PBEsol ΔSCF on r2SCAN+rVV10 geometries predicts that a surface Al atom (bonded to 3 O, and to C of the adsorbate; 0.4 Å above the adsorbate-free surface's top heavy atom; one of 3 alike) beside intact adsorbed AlMe3 on bare (0001) surface of α-Al2O3 (coverage = 0.73/nm2) (remark: its lab check passed, but had no case like this; at best metastable, as a reacted form is lower) has an Al 2p3/2 BE shift from the substrate signal of 0.29 eV.
r2SCAN ΔSCF on r2SCAN+rVV10 geometries predicts that a surface Al atom (bonded to 3 N, and to N of the adsorbate; level with the adsorbate-free surface's top heavy atom) beside intact adsorbed pyridine on bare AlN(10-10) surface (coverage = 1.08/nm2) (remark: its lab check passed, but had no case like this) has an Al 2p3/2 BE shift from the substrate signal of 0.42 eV, an initial-state contribution to the Al 2p3/2 core-level shift relative to the substrate peak of 0.30 eV and a core-hole screening contribution to the Al 2p3/2 BE shift relative to the substrate signal of 0.12 eV.
RPBE ΔSCF on r2SCAN+rVV10 geometries gives a surface Al atom (bonded to 6 Ni and 3 Al, and to F and S of the adsorbate; 0.1 Å above the adsorbate-free surface's top heavy atom) beside reacted SF4 (split into S (on Al and Ni), 2 × F (on Al and Ni) and 2 × F (on Al)) on bare NiAl(110) (coverage 1.08 per nm²) (remark: its lab check passed, but had no case like this; other products may be lower) an Al 2p3/2 BE shift from the substrate signal of 0.85 eV.
r2SCAN ΔSCF on r2SCAN+rVV10 geometries predicts that a surface Al atom (bonded to 6 Ru and Al, and to O of the adsorbate; 0.1 Å above the adsorbate-free surface's top heavy atom; one of 2 alike) beside reacted O2 (split into 2 × O (on Al and Ru)) on bare RuAl(110) surface (coverage = 1.00/nm2) (remark: its lab check passed, but had no case like this; other products may be lower) has an Al 2p3/2 BE shift from the substrate signal of 0.50 eV, an initial-state contribution to the Al 2p3/2 core-level shift relative to the substrate peak of 0.51 eV and a core-hole screening contribution to the Al 2p3/2 BE shift relative to the substrate signal of -0.01 eV.